According to PBEsol on HSE06 geometries, a silicon-for-hafnium substitution in ferroelectric orthorhombic hafnium oxide (charge -1, spin 1/2, about C1 symmetry, nucleus: O with 1 Si at 1.70 Å and 2 Hf at 2.09 to 2.24 Å, 1.7 Å from the atom with the most spin) (remark: the electron may be partly the host's own; the sign means little, as η is near 1) has a CQ(¹⁷O) of -3.27 MHz. At the r2SCAN on HSE06 geometries level, a fluorine-for-oxygen substitution in theta-alumina (charge 0, spin 1/2, on the O site with 3 Al at a mean 1.79 Å, about Cs symmetry, nucleus: O with 4 Al at 1.80 to 1.99 Å, 1.8 Å from the atom with the most spin, mean of 2 alike) (remark: this charge is never the stable one) shows a CQ(¹⁷O) of -0.71 MHz and a net unpaired spin inside the atomic Voronoi polyhedron of 0.050 electrons. According to r2SCAN on HSE06 geometries, N on O's site next to Sn on Si's site in alpha-quartz SiO2 (space group P3221) (charge 0, spin 1/2, about C1 symmetry, nucleus: O with 2 Si at 1.61 to 1.62 Å, 2.65 Å from the atom with the most spin) has a CQ(¹⁷O) of -4.92 MHz and a net unpaired spin inside the atomic Voronoi polyhedron of 0.046 electrons.